DFT results

| formula | space group | system | method | remark | result |
|---|---|---|---|---|---|
| monoclinic Pb6Se4S | C2 | - | DFT-r2SCAN | - | enthalpy of formation -0.51 eV atom⁻¹ |
| tetragonal TaW2Mo2 | I4/mmm | - | DFT-PBEsol | - | enthalpy of formation -0.08 eV atom⁻¹ |
| rhombohedral ZrSn3S5Se3 | R3m | - | optB88-vdW | doubtful: the gap is so narrow that the bands may be inverted | average electron effective mass 0.23 m_0 |
| YScIn2N4 | C2/m | +1.2% biaxial strain in the (001) plane | HSE06+BSE | - | n(589 nm) with excitonic effects 3.085 |
| hexagonal CsScS2 | P63/mmc | - | DFT (LDA) | - | average electron effective mass 0.48 m_0 |
| rhombohedral Hf2Mn3Fe | R-3m | uniaxial strain ∥ [0001]: +1% | DFT-r2SCAN | doubtful | mean atomic volume 14.4 Å3/atom |
| orthorhombic InGaAl2Sb4 | Amm2 | - | PBEsol+D3(BJ) | doubtful: the gap is so narrow that the bands may be crossed or inverted | calculated smallest direct gap 0.121 eV |
| tetragonal CaCu3B | P4mm | - | r²SCAN+rVV10 | - | DOS within ~0.2 eV of EF 0.255 states/eV per atom |
| tetragonal TaZn2Al | P4/mmm | - | DFT-PBEsol | - | enthalpy of formation -0.18 eV atom⁻¹ |
| hexagonal Hf2CSb | P63/mmc | - | SevenNet-l3i5 (machine-learned potential) | doubtful: it relaxed to a cell whose proportions differ from the given one's by over 8% | mean atomic volume 17.6 Å3/atom |
| orthorhombic MgHg2Zn2Se5 | Imm2 | - | PET-OMAD-S (machine-learned potential) | without LO-TO splitting | highest phonon wavenumber at q = 0 (without LO–TO splitting) 310 cm^-1 |
| hexagonal Sn2Te | P63/mmc | at the lattice parameters of Pt2Te | optB86b-vdW | - | DOS within ~0.2 eV of EF 0.493 states/eV per atom |